Simulation summary

Calculations on the reaction Ru(cyclo[CH2CHCHCHCHCH])(CO)3* → Ru(CO)3* + cyclo[CH2CHCHCHCHCH]* on Ru(0001) with optB88-vdW//rev-vdW-DF2 (remark: the same calculation in rev-vdW-DF2 missed its lab check; the saddle is mainly another motion than the bond's breaking) yield an activation energy from the adsorbed reactant of 0.00 eV.
Calculations on an O atom (bonded to 2 In, 1 Ga and 1 Zn; 3.77 Å from the defect) at interstitial H (charge +1; as a hydroxyl; nearest metals Zn at 2.5 Å, Zn at 2.5 Å, In at 2.8 Å, Zn at 3.4 Å and In at 3.5 Å) in amorphous InGaZnO4 of low density (5.53 g/cm³) with r2SCAN meta-GGA (remark: such values missed their lab check; a learned potential made the glass) yield a ¹⁷O quadrupole coupling C_Q (eQV_zz/h) of 3.15 MHz and a η (EFG) of 0.63.
With r2SCAN+rVV10//rev-vdW-DF2, we obtain for the reaction RhO(hfac)* → Rh(hfac)* + O* on Rh(111) (hfac: hexafluoroacetylacetonate) (remark: the same calculation in rev-vdW-DF2 missed its lab check; the slab's lower magnetic state isn't used) an activation energy from the adsorbed reactant of 0.55 eV.
Calculations on an ordered monolayer of the carboxylic acid C11H5F17O2 (R-COOH → RCOO* + ½ H2, R = 1H,1H,2H,2H-perfluorodecyl) on pristine (110) facet of Mo (2.38 molecules/nm², 1 per cell) with optB88-vdW on rev-vdW-DF2 geometries (remark: this kind of calculation missed its lab check; such changes were mostly too negative; noisy by about 0.05 eV; a carboxylate has bent over, and binds through its carbon too) yield a coating-induced work function change of 0.57 eV.
With scalar-relativistic r2SCAN, we obtain for an isolated pair of neutral P and S atoms (lowest electronic state found, the interaction energy over the bare nuclei's repulsion) (remark: not checked against measurements) an interatomic screening function at 0.4 Å separation of 0.134, an interatomic screening function at 0.45 Å separation of 0.110, an interatomic screening function at 0.5 Å separation of 0.0899, an interatomic screening function at 0.6 Å separation of 0.0627, an interatomic screening function at 0.7 Å separation of 0.0457 and an interatomic screening function at 0.8 Å separation of 0.0345.
With rev-vdW-DF2, we obtain for c-[CH2CH2CH2CHCHCH] adsorbed on RuAl(100) with Al termination (remark: this method missed its lab check) a ΔE_form (ref. CH4(g) and H2(g)) of 4.49 eV.
With r2SCAN+rVV10, we obtain for a gain peak (mostly the rock of CH3 bonded to N; the lower in wavenumber of 2 such) in the infrared difference spectrum (after less before, reacting groups only, field normal to the surface, 20 cm-1 line width) of the step SiMe3(NMe2) → SiMe3* + NMe2* on adsorbate-free α-Al2O3(0001) (1.4 nm² surface cell) (remark: such values missed their lab check in r2SCAN+rVV10; the product may have lower forms) an ω_harm of 1156 cm⁻¹.
Calculations on an O atom (bonded to 1 In, 1 Ga and 1 Zn at 1.88 to 2.08 Å) in amorphous In-Ga-Zn oxide (In:Ga:Zn = 2:2:1) (defect-free, quenched sample 1) with r2SCAN meta-GGA (remark: such values missed their lab check; a learned potential made the glass) yield a ¹⁷O quadrupole coupling C_Q (eQV_zz/h) of 3.49 MHz and a η (EFG) of 0.31.
With PBEsol on rescaled r2SCAN geometries, we obtain for F trapped at a vacancy of Ru in RuSi (Pm-3m) (F next to 3 Si and 1 Ru, including the vacancy's formation, F taken from F2 gas, removed Ru referred to the pure element) (remark: not checked against measurements) a solution energy E_sol excluding zero-point energy of 1.59 eV and a ΔE_sol (with r2SCAN ZPE correction) of 1.60 eV.
With ωB97X-D3(BJ), we obtain for gaseous pyrrolidine an energy of zero-point vibrations of 3.560 eV.
Calculations on gaseous ZrCpMe (name: (cyclopentadienyl)(methyl)zirconium) with ωB97X-D3(BJ) yield a smallest zirconium–carbon internuclear separation (central atom to ligand) of 2.272 Å, a longest center-to-ligand Zr–C distance of 2.561 Å and a C–Zr–Cp(centroid) angle of 170 deg.
Calculations on wurtzite Zn0.917Ca0.083O, 180° domain wall, (10-10) wall plane (inversion boundary IDB* with zigzag structure, one sample of random alloy disorder on 216 sites) with LDA on r2SCAN+rVV10 geometries (remark: not checked against measurements) yield a domain-wall energy of 150 mJ/m² and a mean areal energy barrier for flat-wall motion over one step of 244 mJ/m².